{"formula": "MgO3Zr", "sg": "R3c", "xc": "r²SCAN, at 300 K with vibrations", "r2SCAN volume at 300 K including vibrational effects [Å3/atom]": 11.63}
{"formula": "Ca3IrLa", "sg": "P4/mmm", "xc": "DFT (PBEsol)", "formation enthalpy [eV/atom]": -0.25}
{"formula": "NaLiGeP2", "sg": "P2/m", "case": "(101) surface", "xc": "r2SCAN meta-GGA", "remark": "may be polar", "surface formation energy [J m-2]": 0.50}
{"formula": "AlBe3CuO5", "sg": "P3m1", "xc": "r²SCAN+U", "formation enthalpy [eV/atom]": -2.77}